MgAgBi, slab model of the (110) surface, roughly 12 Å in thickness, outermost Ag sites occupied by Au by optB88-vdW => electron work function 4.1 eV
Rh<sub>4</sub>Al(110) surface [I4/m], slab thickness = 12.6 Å by hybrid DFT (HSE06) => electron work function 4.6 eV
SrRuGe<sub>3</sub>(11-20) surface [P6<sub>3</sub>/mmc], slab thickness = 12.3 Å by DFT (r2SCAN) => electron work function 4.1 eV
Zr<sub>2</sub>RhAu<sub>6</sub>(010) surface [C2/m], slab thickness = 3.8 Å by SCAN+rVV10 => electron work function 4.9 eV
IrRh<sub>2</sub>Al<sub>3</sub>(101) surface [P4/mmm], slab thickness = 11.3 Å by DFT (r2SCAN) => electron work function 3.9 eV
Ta<sub>2</sub>Nb<sub>2</sub>C<sub>3</sub>, slab model of the (11-20) surface, ca. 8 Å thick, in the ordered crystal's own setting by DFT-PBEsol => electron work function 3.9 eV
Au<sub>3</sub>CuIn, slab model of the (100) surface, thickness ≈ 8 Å, indices referred to the ordered cell, Sn substituted for the outermost In by hybrid DFT (HSE06) => electron work function 4.5 eV
Cr<sub>8</sub>Rh(101) surface [I4/mmm], slab thickness = 10.8 Å by OFR2 => electron work function 4.0 eV
barium vanadium sulfide, slab model of the (110) surface, ca. 11 Å thick by SOGGA => electron work function 3.4 eV
TiW<sub>2</sub>(001) surface [I4/mmm], slab thickness = 9.5 Å by rev-vdW-DF2 => electron work function 4.2 eV
ScFeSi(100) surface [P4/nmm], slab thickness = 7.8 Å by DFT (r2SCAN) (remark: doubtful) => electron work function 4.1 eV
HfTiBi(100) surface [Pnma], slab thickness = 10.9 Å by rev-vdW-DF2 => electron work function 3.2 eV
Na<sub>2</sub>TcI<sub>6</sub> [R-3], nanosheet, thickness of 3 layers by DFT (LDA) => electron work function 6.0 eV
Mn<sub>2</sub>ZrGe<sub>2</sub>, slab model of the (100) surface, thickness ≈ 8 Å, indices referred to the ordered cell, Fe substituted for the outermost Mn by DFT-PBEsol => electron work function 4.3 eV
RuCo<sub>2</sub>Ni(11-20) surface [P-6m2], slab thickness = 5.1 Å by DFT (r2SCAN) => electron work function 4.4 eV
Ti<sub>2</sub>WMoC<sub>4</sub>(11-20) surface [R3m], slab thickness = 4.6 Å by DFT (r2SCAN) => electron work function 4.3 eV